Calculated properties

r²SCAN+rVV10 predicts that (001)-oriented tetragonal P4mm PbTiO3 sandwiched between a SrO-terminated SrRuO3(001) bottom electrode and a SrO-terminated SrVO3(001) top electrode, electrodes shorted (17 cation planes thick, ending in TiO2, cubic perovskite SrRuO3 and cubic perovskite SrVO3 strained to fit the film, abrupt single-domain model, polarized away from the top interface, reached by spontaneous reversal from the opposite polarity, planes counted from the interface that the polarization points away from) (remark: not checked against measurements) has an electronic density of states D(EF) in cation layer 1 of 0.0010 per eV per cation, an electronic density of states D(EF) in cation layer 2 of 5.6e-05 per eV per cation, an electronic density of states D(EF) in cation layer 3 of 2.7e-05 per eV per cation, an electronic density of states D(EF) in cation layer 4 of 2.6e-06 per eV per cation, an electronic density of states D(EF) in cation layer 5 of 1.2e-06 per eV per cation and an electronic density of states D(EF) in cation layer 6 of 3.3e-07 per eV per cation.

r²SCAN+rVV10 gives a short-circuited metal-insulator-metal stack (metal: Ta(110), insulator: wurtzite Ga0.67Sc0.33N(0001)) (8 cation planes thick, ordered alloy with zigzag chains of the rarer cation, bcc Ta strained to fit the film, single domain, planes counted from the interface that the polarization points away from) (remark: not checked against measurements; the electrode is strained by up to 6.4%; an interface reacted) an electronic density of states D(EF) in cation layer 1 of 0.13 per eV per cation, an electronic density of states D(EF) in cation layer 2 of 0.011 per eV per cation, an electronic density of states D(EF) in cation layer 3 of 0.0014 per eV per cation, an electronic density of states D(EF) in cation layer 4 of 0.00026 per eV per cation, an electronic density of states D(EF) in cation layer 5 of 0.00073 per eV per cation and an electronic density of states D(EF) in cation layer 6 of 0.0064 per eV per cation.

r²SCAN+rVV10 gives a ferroelectric o-phase (Pca21) Hf0.5Zr0.5O2 (001) layer between two grounded O-terminated RuO2 (100) contacts (8 cation planes thick, ordered alloy, rutile RuO2 strained to fit the film, abrupt single-domain model, polarization counted from cubic fluorite, with 1/2 O removed for each outermost cation at its top interface, polarized away from the top interface, planes counted from the interface that the polarization points away from) (remark: not checked against measurements) an electronic density of states D(EF) in cation layer 1 of 0.035 per eV per cation, an electronic density of states D(EF) in cation layer 2 of 0.0019 per eV per cation, an electronic density of states D(EF) in cation layer 3 of 0.00014 per eV per cation, an electronic density of states D(EF) in cation layer 4 of 9.5e-06 per eV per cation, an electronic density of states D(EF) in cation layer 5 of 1.1e-05 per eV per cation and an electronic density of states D(EF) in cation layer 6 of 0.00015 per eV per cation.

r²SCAN+rVV10 gives a shorted ferroelectric capacitor with P4mm PbZr0.5Ti0.5O3(001) meeting the terminal Ni plane of NiAl(001) at both interfaces (17 cation planes thick, ending in (Zr,Ti)O2, ordered alloy, CsCl-type NiAl strained to fit the film, abrupt single-domain model, planes counted from the interface that the polarization points away from) (remark: not checked against measurements) an electronic density of states D(EF) in cation layer 1 of 0.033 per eV per cation, an electronic density of states D(EF) in cation layer 2 of 0.0020 per eV per cation, an electronic density of states D(EF) in cation layer 3 of 0.0011 per eV per cation, an electronic density of states D(EF) in cation layer 4 of 7.8e-05 per eV per cation, an electronic density of states D(EF) in cation layer 5 of 4e-05 per eV per cation and an electronic density of states D(EF) in cation layer 6 of 4.7e-06 per eV per cation.